[r2SCAN] ordered InP0.625As0.375 (P3m1): unit-cell parameter a = 4.220 Å, c lattice constant = 27.74 Å